DFT results

Q: What does r²SCAN on HSE06 geometries give for Mo<sub>Al</sub> in corundum (alumina) (-1 charge state, S = 1, near-C3 symmetry)?
A: The total aluminum spin population is 0.04 electrons, the total molybdenum spin population is 1.59 electrons and the total oxygen spin population is 0.37 electrons.

Task: estimate the PBEsol on HSE06 geometries result for the (Hf<sub>Al</sub>–Zr<sub>Al</sub>) defect complex in aluminum nitride (charge q = 0, electron spin 1, symmetry ≈ Cs) (remark: the ground state is unsure).
Answer: total aluminum spin population 0.31 electrons, total hafnium spin population 0.45 electrons, total nitrogen spin population 0.53 electrons and total zirconium spin population 0.71 electrons